Task: estimate the HSE12 result for the (001) surface of YbVO3 (Pnma) (5.2 Å film).
Answer: magnetic moment 0.20 Bohr magnetons per atom

Q: What does HSE give for vanadium indium oxide (VIn₃O₆) (R3)?
A: The magnetic moment is 0.20 Bohr magnetons per atom.

Task: estimate the HISS result for the (11-20) facet of thallium chromium vanadium iodide (TlCrVI₆) (P312) (7.1 Å film).
Answer: magnetic moment 0.67 Bohr magnetons per atom

Task: estimate the r²SCAN result for the (010) surface of CoCrP2 (P21/m) (10.7 Å film).
Answer: magnetic moment 0.38 Bohr magnetons per atom

Task: estimate the BLYP result for the (110) facet of intermetallic MgMnAu₂ (P4/mmm) (9.1 Å film).
Answer: magnetic moment 1.02 Bohr magnetons per atom

Task: estimate the GGA-PBEsol result for a slab model of the (001) surface of intermetallic Fe₂Pt (about 11 Å thick, with Ni for the outermost Fe).
Answer: magnetic moment 1.64 Bohr magnetons per atom

Task: estimate the PBEsol+SOC result for the (100) facet of ytterbium iron germanide (YbFe₄Ge₂) (P4₂/mnm) (7.1 Å film) (remark: 4f moments left out).
Answer: magnetic moment 0.78 Bohr magnetons per atom

Task: estimate the HSE result for the (001) facet of intermetallic Ir₆CoGa₅ (Immm) (12.7 Å film).
Answer: magnetic moment 0.21 Bohr magnetons per atom

Q: What does r²SCAN give for intermetallic MnPd₅ (C2/m) (remark: not the ground state)?
A: The magnetic moment is 0.95 Bohr magnetons per atom.

Task: estimate the r²SCAN result for intermetallic NbRu₂Fe (P4/mmm).
Answer: magnetic moment 1.13 Bohr magnetons per atom

Task: estimate the GGA-PBEsol result for the (001) surface of VNbO4 (I41/a) (7.6 Å film).
Answer: magnetic moment 0.33 Bohr magnetons per atom

Q: What does WC give for EuMgBi2 (Fmmm)?
A: The magnetic moment is 1.71 Bohr magnetons per atom.

Task: estimate the N12 result for Ca2Mn2CuNiAs4 (I212121).
Answer: magnetic moment 0.65 Bohr magnetons per atom

Task: estimate the r²SCAN result for the (110) surface of Ti5Fe4Rh (P4/mmm) (8.3 Å film) (remark: doubtful).
Answer: magnetic moment 0.25 Bohr magnetons per atom

Q: What does r2SCAN+rVV10 give for the (010) facet of CsVSSe₂ (P-1) (6.6 Å film)?
A: The magnetic moment is 0.00 Bohr magnetons per atom.

Task: estimate the HLE16 result for zinc lead manganese oxide (Zn₂PbMnO₆) (R3).
Answer: magnetic moment 0.30 Bohr magnetons per atom